First-principles data

uranyl sulphate (UO₂(SO₄)) in P2₁/c, No. 14, (101) slab by r²SCAN+rVV10 -> specific surface energy 0.11 J/m2
AgCu₃I₄ in P-43m, No. 215, (211) slab by r2SCAN meta-GGA (remark: perhaps lowered by a distortion) -> specific surface energy 0.14 J/m2
Er₃CoI₃ in P2₁/m, No. 11, (10-1) slab, non-spin-polarized by r²SCAN+rVV10 -> specific surface energy 0.26 J/m2
LaPt₂Al in P6₃/mmc, No. 194, (10-13) slab by r2SCAN meta-GGA -> specific surface energy 1.20 J/m2
OsSi2P4 in P21, (10-2) surface by r2SCAN meta-GGA -> specific surface energy 1.41 J/m2
Ba₂SrIn₂O₆ in C2/c, No. 15, (010) slab by r2SCAN meta-GGA -> specific surface energy 0.82 J/m2
Sr₁₂Ca₄BiAs₃Te₁₀ in Pm, No. 6, (010) slab by r²SCAN+rVV10 -> specific surface energy 0.80 J/m2
Ca₃Mg₂₁Mn₄O₃₂ in Cmmm, No. 65, (001) slab by r²SCAN+U -> specific surface energy 0.91 J/m2
V2Mo2C3 in C2/m, (201) surface by r2SCAN meta-GGA -> specific surface energy 2.31 J/m2
Pt₄BeGe₂Si in P2₁, No. 4, (100) slab by DFT (PBEsol) -> specific surface energy 1.17 J/m2
Ag₂Mg₇SnTe₁₀ in P2, No. 3, (32-1) slab by r²SCAN+rVV10 (remark: may be polar) -> specific surface energy 0.46 J/m2
Sr2Pt in Pnma, (201) surface by r2SCAN meta-GGA -> specific surface energy 0.51 J/m2